Sr₂PtCd in R3m | HSE06 | mean atomic volume 36.8 Å3/atom
Mo₃Se₄Te₂ in P3m1, P = 2 GPa | r2SCANh | calculated direct gap E_g,dir 1.333 eV
cobalt(II) oxide (CoO) in P6₃mc | PBEsol (remark: not the ground state) | maximum site-projected spin moment 1.033 μB [lab value: CoO (NaCl type, Fm-3m): ordered moment = 3.8 μB (for Co, extrapolated to 0 K)]
CsCl-type LaIn | r2SCAN+SOC | mean atomic volume 30.9 Å3/atom
RuBi₂ in Fm3̄m | LDA | calculated band gap E_g 0.00 eV
K₂HgSiTe₄ in I4̄2m, +0.75% [001] uniaxial strain | HSE06 (remark: doubtful) | hole eff. mass (directional harmonic avg.) 0.762 m0
CsRbPtH₄ in I4̄m2 | PBEsol | softest optical mode frequency at q = 0 (negative if unstable) 41.52 1/cm
Hg₂CdSn₂S₅ in R3m | r2SCAN | density of electronic states g(E) within roughly 0.2 eV on either side of the Fermi level 0.175 states/eV per atom
BiSbTe in P4/nmm | PET-OMat-S (machine-learned potential) | mean atomic volume 31.4 Å3/atom
LaCrCl₂F₄ in I4/mmm, AFM stacking of FM (001) layers | PBEsol | maximum site-projected spin moment 2.467 μB | ΔE vs. ferromagnetic start 0.77 meV per Cr atom
C₄H₁₀NO₅Re in Pca2₁, P = 1 GPa | rVV10 (remark: doubtful) | hole eff. mass (directional harmonic avg.) 6.123 m0
InNiSb in F-43m | r2SCAN | compression modulus 94 GPa